Calculations on off-center O_Al in ruthenium aluminide [Pm-3m] with RPBE (remark: not checked against measurements; a lower pair with a displaced host atom isn't counted; only metastable, as the same atoms are lower as a pair; it's magnetic in only some functionals) yield an E_f − E_f,min for O sites, Al-rich limit bounded by zero native defect formation energy of 2.53 eV.
Calculations on off-center O_Pt in diplatinum silicide [I4/mmm] with DFT-PBEsol (remark: not checked against measurements) yield an E_f − E_f,min for O sites, Pt-rich limit bounded by zero native defect formation energy of 0.08 eV.
Calculations on O(i)–V(Al) in Ni-Al compound Ni2Al3 [P-3m1] (vacancy on the 2d Al site) with DFT-r2SCAN (remark: not checked against measurements; a lower pair with a displaced host atom isn't counted; only metastable, as the same atoms are lower as a pair) yield an E_f − E_f,min for O sites, Ni-rich limit bounded by zero native defect formation energy of 2.31 eV, an E_f − E_f,min for O sites, Al-rich limit bounded by zero native defect formation energy of 3.70 eV and a formation energy above that of the most favorable O site, for chemical potentials at the middle of their allowed range of 2.88 eV.
Calculations on interstitial O next to a vacancy of Al in Pt2Al3 [P-3m1] (vacancy on the 1a Al site) with DFT-PBEsol (remark: not checked against measurements; a lower pair with a displaced host atom isn't counted; only metastable, as the same atoms are lower as a pair) yield an E_f − E_f,min for O sites, Pt-rich limit bounded by zero native defect formation energy of 1.43 eV, an E_f − E_f,min for O sites, Al-rich limit bounded by zero native defect formation energy of 4.57 eV and a formation energy above that of the most favorable O site, for chemical potentials at the middle of their allowed range of 2.69 eV.